At the TASK level, interstitial O near the interface of SiO2 with the polar 4H-SiC faces, (0001) and (000-1) (4.6 Å from interface 1 into the 4H-SiC, Si-face (0001) 4H-SiC in contact with SiO2, 1×C + 1×Si bonds for Q = 0, 3×Si bonds for Q = -2) (remark: one site in one model; a charge may be bound only by the small cell; the same calculation in HSE06 missed its lab check) shows an effective U for charge state -1 of -1.36 eV.